Calculated properties

We ran DFT-r2SCAN on Ca2HfRh4As3 [P-4m2] and found that its nearest-neighbour bond length d(Rh–As) is 2.43 Å, its nearest-neighbour bond length d(Hf–Rh) is 2.60 Å and its nearest-neighbour bond length d(Ca–As) is 3.09 Å.
When AgCa6Ir2 [Immm, orthorhombic] is calculated with DFT-r2SCAN, the unscreened plasma energy of the conduction electrons is 2.30 eV, the unscreened plasma energy (minimum over polarisation directions) is 2.17 eV, the ħω of the lowest plasmon is 10.11 eV, the plasmonic FOM (−Re ε/Im ε) at 633 nm is 0.39, the percentage of solar radiation absorbed by an opaque slab is 43 % and the fraction of daylight transmitted by a 10-nm-thick film is 38 %.
When Ba3GeIn2Si [Imm2, orthorhombic] is calculated with DFT-r2SCAN, the 5d-projected local density of states at the Fermi level per eV per barium atom is 0.51, the 5s-projected local density of states at the Fermi level per eV per indium atom is 0.037, the 5p-projected local density of states at the Fermi level per eV per indium atom is 0.27, the 4s-projected local density of states at the Fermi level per eV per germanium atom is 0.006, the 4p-projected local density of states at the Fermi level per eV per germanium atom is 0.19 and the 3p-projected local density of states at the Fermi level per eV per silicon atom is 0.19.
We ran DFT-r2SCAN on Al9Fe3Si [P63/mmc, hexagonal] and found that its main component Vzz of the EFG tensor at Fe is -2.83 ×10²¹ V/m², its ηQ(Fe) is 0.76, its main component Vzz of the EFG tensor at Si is -3.51 ×10²¹ V/m² and its ηQ(Si) is 0.00.